Simulation summary

According to r2SCAN, an O atom (bonded to 2 Ga and 1 Zn at 1.86 to 1.94 Å) in amorphous InGaZnO4 of low density (4.75 g/cm³) (defect-free, quenched sample 7) (remark: such values missed their lab check; a learned potential made the glass) has a quadrupole coupling C_Q of ¹⁷O of 5.81 MHz and a field-gradient asymmetry η of 0.84.

According to HSE06 on r2SCAN geometries, an O atom (bonded to 3 In; 3.23 Å from the defect) at an O vacancy (charge 0; the missing O was bonded to 1 In and 2 Ga; nearest metals In at 1.5 Å, Ga at 1.7 Å, Ga at 2.8 Å, Zn at 3.2 Å and Zn at 3.3 Å) in amorphous In-Ga-Zn-O (In:Ga:Zn = 2:1:1) (remark: such values missed their lab check; a learned potential made the glass; the sign means little, as η is near 1) has a quadrupole coupling C_Q of ¹⁷O of 4.30 MHz.